Simulation summary

rev-vdW-DF2 on r²SCAN+rVV10 geometries gives the reaction Al-N + CH3OH → Al-OCH3 + H-N of one molecule with one Al-N bond in amorphous AlN (mean over 3 typical bonds) (remark: the same calculation in r2SCAN+rVV10 missed its lab check on reaction energies; a learned potential made the glass; the search is unsure in glasses with a metal; many such bonds gave no path; at some sites the attacked bond doesn't fully break) a reaction energy ΔE referenced to the isolated molecule and the bare glass, negative if favorable of 4.84 eV.

RPBE//rev-vdW-DF2 predicts that the reaction cyclo[C(CH2C)CHCHCHCH]* → CHCHCHCHCCH2C* on Ir(100) (remark: not checked against measurements) has a reaction energy with each species adsorbed separately of 0.51 eV.